DFT results

crystal & case & functional & remark & result \\
\hline
CO$_2$(a) → CO(a) + O(a) on the Si-terminated (111) face of NiSi$_2$ & - & rev-vdW-DF2 & this method missed its lab check; the top lies below the separated reactants or products & activation barrier from the adsorbed reactant 0.68 eV; energy of the transition state relative to the gas-phase reactant 0.41 eV \\
HCOOH on bare alpha-Al$_2$O$_3$(0001) & non-dissociative adsorption, θ = 0.73 nm⁻² & HSE06-D3//r2SCAN+rVV10 & at best metastable, as a reacted form is lower in r2SCAN+rVV10 & adsorption energy (negative if bound) -1.53 eV \\
the reaction SiHCl2* → SiCl2* + H* on Mo(110) & - & r2SCAN+rVV10//rev-vdW-DF2 & the same calculation in rev-vdW-DF2 missed its lab check; further bonds break past the saddle & activation barrier from the adsorbed reactant 0.13 eV \\
amorphous InGaZnO$_4$ (a-InGaZnO$_4$) & Ga atom (bonded to 4 O; 3.71 Å from the defect) at interstitial H (charge +1; as a hydroxyl; nearest metals Zn at 2.2 Å, Ga at 2.3 Å, In at 2.4 Å, In at 2.6 Å and Zn at 2.7 Å) & HSE06 on r2SCAN geometries & such values missed their lab check; a learned potential made the glass & quadrupole coupling C_Q of ⁷¹Ga 19.7 MHz \\